Relaxed structures from a DFT study of N on Ge's site at the 90° Shockley partial in Ge (Fd-3m)

They can include metastable forms and reference structures, such as a clean host or a free molecule. Learned potentials proposed many of the starting structures, and made any amorphous part.

The defect in the dipole's cell (Ge575N, net moment 1 μB), relaxed in r2SCAN:
576
Lattice="19.6782 -19.7375 0.0104 21.9969 19.7375 -0.0297 0 0 16.0607" pbc="T T T"
Ge 20.504 -16.862 0.02
Ge 22.785 -16.021 0.016
Ge 15.726 -13.593 0.018
Ge 22.697 -13.564 0.012
Ge 18.046 -12.754 0.017
Ge 24.976 -12.696 0.007
Ge 11.009 -10.308 0.02
Ge 18.02 -10.283 0.012
Ge 24.953 -10.256 0.005
Ge 20.344 -9.458 0.009
Ge 20.378 -6.993 0.01
Ge 27.263 -7.006 -0.007
Ge 15.734 -6.165 0.004
Ge 22.705 -6.168 0.006
Ge 29.568 -6.22 0.008
Ge 8.614 -6.149 0.011
Ge 8.527 -3.671 0
Ge 15.836 -3.694 0.004
Ge 22.816 -3.707 0.009
Ge 3.82 -2.879 0.024
Ge 18.21 -2.882 0.005
Ge 25.15 -2.879 0.007
Ge 18.52 -0.428 0.011
Ge 1.122 0.409 0.037
Ge 20.855 0.413 -0.006
Ge 35.515 2.751 0.035
Ge 7.674 2.92 -0.004
Ge 21.152 2.865 0.004
Ge 14.356 3.019 0.016
Ge 23.499 3.697 0.007
Ge 37.813 3.672 0.005
Ge 16.658 3.768 0.003
Ge 30.651 6.074 0.024
Ge 16.719 6.205 0.002
Ge 23.61 6.158 0.001
Ge 32.998 6.92 -0.003
Ge 19.028 6.999 -0.004
Ge 25.952 6.97 0.007
Ge 19.051 9.445 -0.007
Ge 25.984 9.439 -0.001
Ge 14.467 10.247 0.003
Ge 21.353 10.275 -0.011
Ge 28.317 10.254 0.014
Ge 14.464 12.674 -0.003
Ge 21.318 12.731 -0.016
Ge 28.291 12.734 -0.003
Ge 23.62 13.561 -0.012
Ge 23.513 16.021 -0.01
Ge 18.873 16.816 -0.004
Ge 29.735 -3.8 0.115
Ge 3.491 -0.414 0.087
Ge 7.949 0.45 0.074
Ge 30.617 3.568 0.062
Ge 13.924 0.641 0.276
Ge 32.152 -3.209 0.359
Ge 32.471 -0.775 0.802
Ge 11.604 0.649 1.306
N 33.205 -4.093 1.716
Ge 34.748 -0.778 1.779
Ge 11.042 3.003 1.841
Ge 12.2 -6.088 1.945
Ge 33.06 -5.994 1.937
Ge 12.235 -3.582 1.877
Ge 34.946 -3.254 1.927
Ge 24.337 0.403 1.946
Ge 8.741 7.108 1.936
Ge 17.046 -16.869 2.028
Ge 19.338 -16.023 2.028
Ge 19.234 -13.565 2.021
Ge 26.145 -13.503 1.999
Ge 14.503 -12.809 2.023
Ge 21.537 -12.736 2.016
Ge 14.503 -10.309 2.014
Ge 21.506 -10.278 2.013
Ge 28.425 -10.194 1.978
Ge 16.842 -9.472 2.022
Ge 9.841 -9.445 2.029
Ge 23.81 -9.441 2.012
Ge 30.752 -9.403 1.995
Ge 16.878 -6.99 2.024
Ge 23.84 -6.99 2.013
Ge 30.77 -6.95 1.991
Ge 9.846 -6.934 2.014
Ge 19.224 -6.175 2.019
Ge 26.151 -6.17 2.003
Ge 5.029 -3.691 2.035
Ge 19.334 -3.707 2.024
Ge 26.252 -3.718 2.01
Ge 21.686 -2.88 2.015
Ge 7.353 -2.829 2.045
Ge 14.681 -2.82 1.989
Ge 28.808 -0.458 1.987
Ge 21.966 -0.425 1.995
Ge 17.491 0.423 2.041
Ge 39.359 0.405 1.996
Ge 4.273 2.896 2.016
Ge 17.717 2.881 2.015
Ge 24.657 2.856 2.002
Ge 34.162 3.512 2.009
Ge 27.051 3.642 2.003
Ge 20.041 3.7 2.013
Ge 6.519 3.785 1.981
Ge 13.271 3.899 1.997
Ge 34.159 6.037 2.001
Ge 27.128 6.123 2.004
Ge 20.147 6.156 2.005
Ge 13.3 6.305 2.007
Ge 29.492 6.911 2.047
Ge 15.606 7.042 2.011
Ge 22.467 6.989 2.006
Ge 29.51 9.418 2.019
Ge 15.61 9.472 2.013
Ge 22.502 9.451 2.001
Ge 17.908 10.273 1.998
Ge 24.823 10.275 2.003
Ge 17.866 12.714 1.989
Ge 24.796 12.742 1.999
Ge 20.152 13.543 1.992
Ge 27.116 13.576 2.004
Ge 20.037 15.991 1.99
Ge 22.315 16.842 1.996
Ge 22.01 19.304 2.009
Ge 28.567 -2.918 2.054
Ge 15.177 -0.387 2.086
Ge 4.671 0.439 2.091
Ge 31.711 2.73 2.128
Ge 7.084 -0.356 2.199
Ge 31.096 0.324 2.49
Ge 11.74 -0.358 3.61
Ge 35.74 0.298 3.839
Ge 11.132 -2.768 3.912
Ge 38.156 -0.452 3.94
Ge 9.888 3.862 3.861
Ge 9.878 6.288 3.919
Ge 18.787 16.825 3.94
Ge 20.515 -16.853 4.034
Ge 22.794 -16.008 4.033
Ge 15.722 -13.602 4.025
Ge 22.697 -13.556 4.023
Ge 18.044 -12.763 4.026
Ge 24.986 -12.72 4.016
Ge 11.009 -10.313 4.032
Ge 18.022 -10.293 4.024
Ge 24.955 -10.275 4.012
Ge 20.344 -9.467 4.021
Ge 13.337 -9.437 4.012
Ge 27.251 -9.447 3.993
Ge 20.38 -7.004 4.021
Ge 27.266 -7.019 4.002
Ge 13.354 -6.93 3.988
Ge 29.578 -6.262 4.001
Ge 22.701 -6.171 4.019
Ge 8.684 -6.061 4.033
Ge 15.717 -6.136 4.029
Ge 29.627 -3.856 4.03
Ge 36.198 -3.827 3.995
Ge 15.793 -3.653 4.036
Ge 22.812 -3.715 4.018
Ge 8.669 -3.538 4.025
Ge 3.792 -2.889 4.032
Ge 18.189 -2.867 4.032
Ge 25.137 -2.891 4.016
Ge 3.474 -0.423 4.038
Ge 25.341 -0.434 3.994
Ge 1.146 0.421 4.015
Ge 20.874 0.41 4.039
Ge 27.649 0.379 3.955
Ge 28.163 2.807 4.049
Ge 35.474 2.786 3.978
Ge 14.293 2.908 3.981
Ge 21.165 2.865 4.017
Ge 7.623 3.021 4.015
Ge 16.604 3.713 4.017
Ge 23.514 3.693 4.009
Ge 37.797 3.662 3.992
Ge 16.697 6.169 4.014
Ge 23.623 6.161 4.008
Ge 32.999 6.913 4.018
Ge 19.01 6.978 4.009
Ge 25.968 6.975 4.008
Ge 12.164 7.087 4.006
Ge 19.039 9.428 4.002
Ge 12.156 9.51 4.011
Ge 26.003 9.455 4.006
Ge 14.437 10.339 3.98
Ge 21.342 10.263 4.008
Ge 28.343 10.288 4.017
Ge 21.306 12.72 4.001
Ge 14.419 12.797 3.982
Ge 28.339 12.786 4.006
Ge 16.733 13.493 4.025
Ge 23.607 13.549 4.002
Ge 23.494 16.006 3.997
Ge 18.501 -0.413 4.088
Ge 14.034 0.445 4.065
Ge 30.646 6.065 4.088
Ge 31.825 -2.872 4.21
Ge 30.613 3.556 4.164
Ge 8.049 0.631 4.301
Ge 31.174 -0.597 4.839
Ge 10.359 0.643 5.343
Ge 28.867 -0.607 5.808
Ge 39.34 0.397 5.944
Ge 10.922 2.987 5.868
Ge 17.012 -16.876 6.034
Ge 19.316 -16.035 6.037
Ge 19.225 -13.574 6.037
Ge 26.126 -13.508 6.039
Ge 14.557 -12.747 6.033
Ge 21.53 -12.745 6.033
Ge 14.531 -10.268 6.018
Ge 21.499 -10.287 6.03
Ge 28.391 -10.251 5.998
Ge 9.84 -9.452 6.042
Ge 16.864 -9.451 6.028
Ge 23.805 -9.457 6.02
Ge 30.688 -9.448 6.029
Ge 16.895 -6.982 6.025
Ge 23.83 -7.01 6.023
Ge 30.687 -7.027 6.034
Ge 9.846 -6.945 6.037
Ge 19.238 -6.171 6.027
Ge 26.139 -6.201 6.013
Ge 12.195 -6.097 6.012
Ge 26.206 -3.767 6.027
Ge 5.012 -3.714 6.027
Ge 19.349 -3.709 6.027
Ge 12.223 -3.592 5.987
Ge 28.511 -3.002 6.023
Ge 21.698 -2.879 6.028
Ge 35.154 -2.935 6.036
Ge 7.315 -2.825 6.02
Ge 34.879 -0.466 5.977
Ge 21.985 -0.427 6.041
Ge 24.317 0.417 6.026
Ge 4.271 2.899 6.03
Ge 17.704 2.872 6.026
Ge 24.635 2.87 6.029
Ge 20.038 3.691 6.021
Ge 27.007 3.681 6.033
Ge 34.322 3.658 6.032
Ge 6.521 3.795 6.043
Ge 13.232 3.75 5.994
Ge 34.237 6.134 6.019
Ge 13.267 6.199 5.998
Ge 20.145 6.152 6.016
Ge 27.111 6.15 6.028
Ge 15.563 7.029 6.001
Ge 22.47 6.977 6.017
Ge 8.735 7.053 5.954
Ge 22.502 9.439 6.013
Ge 29.5 9.443 6.033
Ge 15.574 9.484 5.995
Ge 17.896 10.237 6.01
Ge 24.823 10.26 6.015
Ge 17.878 12.671 6.015
Ge 24.79 12.728 6.007
Ge 20.146 13.552 6.002
Ge 27.108 13.556 6.011
Ge 19.991 16.007 5.966
Ge 22.29 16.842 5.984
Ge 22.027 19.313 5.981
Ge 32.976 -6.231 6.053
Ge 14.638 -2.819 6.071
Ge 6.802 -0.385 6.13
Ge 4.498 0.431 6.07
Ge 17.321 0.427 6.097
Ge 29.467 6.953 6.059
Ge 32.929 -3.815 6.153
Ge 14.895 -0.349 6.204
Ge 31.997 2.816 6.17
Ge 32.617 0.417 6.488
Ge 10.227 -0.39 7.621
Ge 10.85 -2.805 7.917
Ge 27.915 0.357 7.898
Ge 36.037 0.372 7.942
Ge 9.889 3.844 7.911
Ge 20.5 -16.862 8.047
Ge 22.782 -16.021 8.045
Ge 15.738 -13.573 8.047
Ge 22.695 -13.563 8.041
Ge 18.056 -12.742 8.047
Ge 24.975 -12.694 8.037
Ge 18.026 -10.274 8.042
Ge 24.952 -10.251 8.034
Ge 13.348 -9.461 8.029
Ge 20.349 -9.453 8.039
Ge 27.253 -9.432 8.007
Ge 13.381 -6.971 8.004
Ge 20.383 -6.99 8.039
Ge 27.277 -6.992 8.024
Ge 8.615 -6.15 8.042
Ge 15.736 -6.164 8.035
Ge 22.71 -6.166 8.034
Ge 29.582 -6.186 8.042
Ge 36.325 -3.808 8.003
Ge 8.526 -3.672 8.03
Ge 15.841 -3.693 8.037
Ge 22.818 -3.705 8.04
Ge 3.809 -2.882 8.041
Ge 18.218 -2.883 8.039
Ge 25.151 -2.88 8.035
Ge 18.522 -0.429 8.043
Ge 25.504 -0.432 7.983
Ge 38.339 -0.444 7.992
Ge 20.857 0.411 8.026
Ge 28.201 2.819 8.008
Ge 35.525 2.811 8.045
Ge 7.672 2.917 8.026
Ge 21.153 2.863 8.034
Ge 14.355 3.022 8.042
Ge 23.501 3.695 8.038
Ge 37.828 3.698 8.031
Ge 16.655 3.777 8.022
Ge 16.713 6.219 8.012
Ge 23.612 6.156 8.031
Ge 9.866 6.266 7.963
Ge 33.002 6.924 8.027
Ge 12.164 7.042 8.002
Ge 19.027 6.998 8.023
Ge 25.954 6.968 8.038
Ge 19.048 9.443 8.021
Ge 25.985 9.437 8.03
Ge 12.16 9.463 8.006
Ge 14.457 10.267 8.03
Ge 21.35 10.277 8.015
Ge 28.319 10.251 8.044
Ge 14.432 12.699 8.049
Ge 21.316 12.735 8.01
Ge 28.292 12.732 8.026
Ge 16.725 13.498 8.004
Ge 23.619 13.56 8.014
Ge 23.496 16.02 7.998
Ge 18.89 16.827 8.007
Ge 11.012 -10.306 8.052
Ge 29.614 -3.74 8.076
Ge 3.487 -0.417 8.112
Ge 1.119 0.408 8.063
Ge 7.948 0.448 8.103
Ge 30.616 3.588 8.095
Ge 30.649 6.087 8.057
Ge 31.916 -2.971 8.214
Ge 13.925 0.642 8.304
Ge 32.49 -0.636 8.748
Ge 11.604 0.649 9.334
Ge 34.799 -0.64 9.777
Ge 12.234 -3.581 9.907
Ge 11.042 3.001 9.87
Ge 26.124 -13.529 10.029
Ge 21.538 -12.735 10.047
Ge 14.506 -10.306 10.045
Ge 21.506 -10.277 10.044
Ge 28.38 -10.249 10.01
Ge 30.693 -9.494 10.025
Ge 23.81 -9.441 10.044
Ge 30.687 -7.076 10.031
Ge 23.842 -6.99 10.044
Ge 9.846 -6.936 10.046
Ge 26.152 -6.171 10.036
Ge 12.2 -6.089 9.977
Ge 35.227 -3.031 10.032
Ge 14.681 -2.819 10.02
Ge 28.809 -0.451 10.018
Ge 21.963 -0.424 10.032
Ge 24.33 0.402 9.989
Ge 39.36 0.41 10.026
Ge 4.261 2.883 10.046
Ge 17.714 2.887 10.037
Ge 24.656 2.854 10.036
Ge 34.173 3.52 10.044
Ge 27.05 3.644 10.041
Ge 20.04 3.698 10.041
Ge 6.506 3.766 10.011
Ge 13.271 3.898 10.025
Ge 34.163 6.041 10.033
Ge 27.128 6.124 10.04
Ge 20.147 6.153 10.031
Ge 13.299 6.303 10.034
Ge 15.609 7.034 10.03
Ge 22.466 6.989 10.034
Ge 8.716 7.066 9.966
Ge 15.614 9.46 10.03
Ge 22.5 9.452 10.027
Ge 17.909 10.269 10.026
Ge 24.822 10.276 10.031
Ge 17.873 12.71 10.02
Ge 24.798 12.743 10.025
Ge 20.157 13.547 10.02
Ge 27.117 13.576 10.032
Ge 20.055 15.997 10.01
Ge 22.329 16.841 10.018
Ge 22.01 19.303 10.037
Ge 17.044 -16.862 10.059
Ge 19.338 -16.022 10.058
Ge 19.235 -13.564 10.052
Ge 14.507 -12.804 10.055
Ge 16.845 -9.469 10.053
Ge 9.842 -9.449 10.063
Ge 16.881 -6.988 10.055
Ge 32.974 -6.281 10.102
Ge 19.228 -6.173 10.05
Ge 5.018 -3.692 10.059
Ge 19.344 -3.705 10.059
Ge 26.244 -3.717 10.051
Ge 21.7 -2.881 10.054
Ge 28.553 -2.912 10.098
Ge 7.345 -2.831 10.072
Ge 15.177 -0.385 10.116
Ge 4.662 0.43 10.12
Ge 17.49 0.427 10.068
Ge 29.493 6.91 10.085
Ge 29.51 9.417 10.054
Ge 32.963 -3.86 10.212
Ge 7.079 -0.358 10.227
Ge 31.71 2.762 10.168
Ge 31.104 0.356 10.473
Ge 11.739 -0.358 11.639
Ge 11.128 -2.767 11.941
Ge 35.749 0.334 11.889
Ge 9.885 3.852 11.891
Ge 9.873 6.275 11.949
Ge 24.978 -12.731 12.048
Ge 24.942 -10.287 12.046
Ge 27.235 -9.468 12.027
Ge 13.337 -9.44 12.044
Ge 27.241 -7.042 12.04
Ge 13.354 -6.932 12.019
Ge 29.552 -6.313 12.041
Ge 36.351 -3.794 12.048
Ge 38.167 -0.452 11.977
Ge 25.352 -0.434 12.031
Ge 1.141 0.417 12.048
Ge 27.665 0.37 11.997
Ge 35.483 2.805 12.027
Ge 14.291 2.909 12.011
Ge 21.163 2.866 12.048
Ge 7.619 3.014 12.045
Ge 16.604 3.71 12.045
Ge 23.512 3.695 12.041
Ge 37.806 3.671 12.028
Ge 16.698 6.163 12.039
Ge 23.621 6.163 12.039
Ge 19.012 6.972 12.036
Ge 25.966 6.978 12.04
Ge 12.16 7.069 12.039
Ge 19.044 9.42 12.027
Ge 12.156 9.486 12.042
Ge 26.001 9.458 12.037
Ge 14.471 10.233 12.047
Ge 21.344 10.263 12.036
Ge 28.341 10.29 12.049
Ge 21.316 12.72 12.026
Ge 28.338 12.788 12.037
Ge 16.73 13.504 12.035
Ge 23.614 13.548 12.03
Ge 23.494 16.005 12.031
Ge 18.907 16.836 12.019
Ge 20.511 -16.857 12.066
Ge 22.789 -16.014 12.064
Ge 15.727 -13.597 12.058
Ge 22.691 -13.563 12.056
Ge 18.047 -12.759 12.058
Ge 11.01 -10.319 12.067
Ge 18.025 -10.291 12.055
Ge 20.347 -9.465 12.053
Ge 20.382 -7.002 12.052
Ge 22.704 -6.17 12.051
Ge 8.683 -6.061 12.063
Ge 15.717 -6.136 12.06
Ge 29.582 -3.91 12.078
Ge 15.792 -3.653 12.067
Ge 22.831 -3.714 12.063
Ge 8.664 -3.538 12.053
Ge 3.792 -2.892 12.064
Ge 18.188 -2.865 12.062
Ge 25.165 -2.891 12.074
Ge 3.47 -0.428 12.071
Ge 18.497 -0.408 12.119
Ge 14.033 0.446 12.095
Ge 20.871 0.411 12.073
Ge 28.165 2.802 12.085
Ge 30.648 6.058 12.13
Ge 33.001 6.902 12.056
Ge 14.459 12.65 12.06
Ge 31.805 -3.013 12.243
Ge 30.613 3.546 12.216
Ge 8.046 0.625 12.332
Ge 31.239 -0.662 12.771
Ge 10.357 0.639 13.374
Ge 28.926 -0.649 13.807
Ge 10.92 2.983 13.901
Ge 14.525 -10.281 14.05
Ge 28.39 -10.26 14.028
Ge 26.133 -6.203 14.049
Ge 12.193 -6.097 14.042
Ge 12.22 -3.592 14.016
Ge 35.19 -2.964 14.033
Ge 34.886 -0.501 14.011
Ge 39.336 0.395 13.985
Ge 13.23 3.745 14.028
Ge 13.267 6.192 14.034
Ge 20.143 6.153 14.048
Ge 8.734 7.045 13.985
Ge 15.576 6.988 14.049
Ge 22.468 6.978 14.047
Ge 22.501 9.441 14.043
Ge 17.907 10.227 14.034
Ge 24.822 10.262 14.046
Ge 17.897 12.663 14.014
Ge 24.79 12.73 14.039
Ge 20.162 13.545 14.03
Ge 27.108 13.558 14.044
Ge 20.041 16.001 14.042
Ge 22.324 16.844 14.043
Ge 22.028 19.31 14.02
Ge 17.014 -16.879 14.071
Ge 19.317 -16.037 14.072
Ge 19.224 -13.576 14.069
Ge 26.125 -13.512 14.069
Ge 14.546 -12.765 14.066
Ge 21.529 -12.747 14.066
Ge 21.498 -10.288 14.063
Ge 9.839 -9.453 14.072
Ge 16.859 -9.459 14.059
Ge 23.803 -9.459 14.055
Ge 30.69 -9.466 14.059
Ge 16.892 -6.987 14.056
Ge 23.825 -7.009 14.057
Ge 30.694 -7.048 14.067
Ge 9.845 -6.945 14.067
Ge 33 -6.289 14.069
Ge 19.235 -6.172 14.057
Ge 26.251 -3.767 14.092
Ge 5.01 -3.713 14.061
Ge 19.347 -3.709 14.057
Ge 28.583 -3.036 14.11
Ge 21.697 -2.879 14.06
Ge 7.313 -2.826 14.053
Ge 14.634 -2.818 14.1
Ge 21.987 -0.426 14.072
Ge 4.497 0.429 14.101
Ge 17.317 0.429 14.129
Ge 24.322 0.418 14.058
Ge 4.27 2.896 14.061
Ge 17.702 2.874 14.058
Ge 24.634 2.871 14.06
Ge 34.308 3.611 14.083
Ge 20.036 3.692 14.052
Ge 27.007 3.681 14.065
Ge 6.52 3.79 14.074
Ge 34.225 6.101 14.06
Ge 27.11 6.151 14.059
Ge 29.466 6.953 14.094
Ge 15.601 9.426 14.054
Ge 29.499 9.444 14.065
Ge 32.976 -3.875 14.189
Ge 6.801 -0.386 14.162
Ge 14.892 -0.348 14.235
Ge 31.986 2.729 14.217
Ge 32.599 0.285 14.547
Ge 10.228 -0.391 15.652
Ge 10.851 -2.805 15.948
Ge 27.953 0.341 15.907
Ge 9.89 3.846 15.943
Ge 27.255 -9.439 16.038
Ge 13.379 -6.973 16.034
Ge 36.304 -3.838 16.029
Ge 38.331 -0.459 16.031
Ge 25.526 -0.434 16.003
Ge 36.007 0.287 16.015
Ge 28.204 2.808 16.033
Ge 9.868 6.269 15.996
Ge 12.165 7.044 16.039
Ge 12.167 9.467 16.041
Ge 16.75 13.475 16
Ge 13.346 -9.464 16.059
